am-InGaZnO₄, O atom (bonded to 2 In and 1 Ga; to 2 In and 2 Ga without the defect; 3.56 Å from the defect) at an O vacancy (charge +2; the missing O was bonded to 1 In, 2 Ga and 1 Zn; nearest metals In at 2.3 Å, Zn at 2.3 Å, Ga at 2.4 Å, Ga at 2.7 Å and Ga at 2.9 Å)
functional: DFT-r2SCAN
remark: such values missed their lab check; a learned potential made the glass; includes a lasting rearrangement of the glass
¹⁷O quadrupole coupling C_Q (eQV_zz/h): 3.96 MHz
EFG asymmetry parameter η: 0.36